Simulation summary

formula, system, theory, remark, ⁶⁷Zn quadrupolar coupling constant C_Q [MHz], quadrupole asymmetry parameter η
low-density amorphous InGaZnO4 (4.75 g/cm³), "Zn atom (neighbours O at 1.89, 1.91 and 1.93 Å; nearest metal In at 3.22 Å; 3.29 Å from the defect) at interstitial H (charge +1; as a hydroxyl; nearest metals Zn at 2.4 Å, Ga at 2.5 Å, Zn at 2.7 Å, Zn at 3.3 Å and Zn at 3.3 Å)", LAK on r²SCAN geometries, such values missed their lab check; a learned potential made the glass; includes a lasting rearrangement of the glass, 50.6, 0.17